First-principles data

Crystal, Case, Functional, Remark, Result
"Ge(100) slab with O surface coverage of 18.8 atoms per square nanometre, built from the bare p(2×2) surface with buckled dimers", "reaction 1/2 O2(g) → O(surface), 1.28 nm² cell", HSE06//r2SCAN+rVV10, "r2SCAN+rVV10 missed its lab check on metals; a rebuilt layer, which a real surface needn't reach", "integral reaction energy at this coverage, averaged from zero coverage -2.58 eV; mean differential reaction energy over the coverage step from 12.5 per nm² to this coverage -2.49 eV"
polar orthorhombic (Pca21) ZrO2 with Ce on 6.25% of the cation sites, "(001) film at +1% biaxial strain, one quasi-random Zr30Ce2O64 cell", r2SCAN+rVV10, -, volume/cation 34.85 Å3; mean anion polar displacement (fluorite reference) 0.268 angstrom; mean in-plane stress (tensile positive) 4.2 GPa
CH3NCNCH3 adspecies on the Si termination of CoSi2(111), -, r2SCAN+rVV10//rev-vdW-DF2, the same calculation in rev-vdW-DF2 missed its lab check on binding energies, "harmonic ΔG_ads at 200 °C, 10 Pa -1.35 eV; harmonic ΔG_ads at 300 °C, 10 Pa -1.06 eV; harmonic ΔG_ads at 400 °C, 10 Pa -0.76 eV"
an interstitial H2 molecule in amorphous Ga-Zn oxide (Ga:Zn = 2:1), "mean over sites beside voids, Fermi level at the conduction band minimum, against H2 gas", HISS, a learned potential made the glass; not checked against measurements, "defect formation energy (DFE) for q = 0, H2 in molecular form 0.08 eV"